DFT results

MACE-MPA-0 (machine-learned potential) predicts that a neutral lithium interstitial in Ba2ZnN2 (I4/mmm, #139) (relative to the pure elements, supercell of 25 atoms) has an energy of formation of 0.77 eV. r2SCAN+rVV10 predicts that a magnesium-on-silicon substitution in B20 nickel monosilicide (P213, #198) (1 out of 16) has a near-Fermi-level density of states (DOS, window half-width ≈ 0.4 eV) of 0.292 states/eV per atom.